DFT-PBEsol predicts that Mn2Co3Ge in Cmmm has a magnetization M of 1.50 Bohr magnetons per atom.
DFT-r2SCAN predicts that MgTm in Pm-3m has a magnetization M of 0.77 Bohr magnetons per atom.
DFT-PBEsol gives a (010) film of MgNi5 (around 11 angstroms thick, outermost nickel swapped out for platinum) a magnetization M of 0.24 Bohr magnetons per atom.
r2SCAN+rVV10 gives CaCu3Si4O12 in #204 a magnetization M of 0.15 Bohr magnetons per atom.
DFT-PBEsol gives the (010) surface of Fe5Ir in Cmmm (8.6 Å film) a magnetization M of 2.32 Bohr magnetons per atom.
DFT-r2SCAN predicts that the VGa3 (100) surface in #139 (5.5 Å thick layer) (remark: doubtful: the cell may not be fully relaxed) has a magnetization M of 0.44 Bohr magnetons per atom.
DFT-HSE06 gives Cu3NiO4 in #69 a magnetization M of 0.38 Bohr magnetons per atom.
optPBE-vdW gives Mn2AlB2 MAB phase in #65 a magnetization M of 0.11 Bohr magnetons per atom.
DFT-PBEsol gives the (110) surface of HfIrCoIn in F-43m (6.7 Å film) (remark: doubtful: the cells may be in different spin or electronic states, so their differences needn't come from the stated change) a magnetization M of 0.03 Bohr magnetons per atom.
DFT-PBEsol predicts that the FeCo2Pt (110) surface in #99 (5.6 Å thick layer) has a magnetization M of 1.69 Bohr magnetons per atom.
HSE03 predicts that the Mg2FeGa3 (10-10) surface in #194 (9.0 Å thick layer) has a magnetization M of 0.42 Bohr magnetons per atom.
DFT-HSE06 gives the KCrOsO6 (11-20) surface in #149 (5.1 Å thick layer) (remark: not the ground state) a magnetization M of 0.11 Bohr magnetons per atom.